a free-standing (111) film of 5 cation layers cut from monoclinic (P21/c) HfO2, with 4 × (O replaced by NH) on each face per 49 Å² cell | LDA on r²SCAN+rVV10 geometries (remark: not checked against measurements) | surface energy (mean of both faces, relative to the crystal and free NH3 and H2O at 0 K) 2.94 J/m² | energy relative to the bulk monoclinic (P21/c) phase and free NH3 and H2O at 0 K 890.3 meV per cation | energy change from the bare film (per O replaced by NH, taking up NH3 and giving off H2O, negative if favorable) 0.979 eV
m-Hf0.5Zr0.5O2 (111) slab in vacuum (P21/c, 3 cation layers), Hf and Zr in alternate planes, bare | HSE06 on r²SCAN+rVV10 geometries (remark: not checked against measurements) | surface energy (mean of both faces) 1.28 J/m² | energy relative to the bulk monoclinic (P21/c) phase 650.3 meV per cation | magnitude of the difference between its faces' vacuum levels 0.00 eV
m-ZrO2 (010) slab in vacuum (P21/c, 6 cation layers), with 1 HCl taken up on each face per 27 Å² cell | HSE06 on r²SCAN+rVV10 geometries (remark: not checked against measurements) | surface energy (mean of both faces, relative to the crystal and free HCl at 0 K) 0.70 J/m² | energy relative to the bulk monoclinic (P21/c) phase and free HCl at 0 K 194.2 meV per cation | energy change from the bare film (per HCl taken up, negative if favorable) -1.003 eV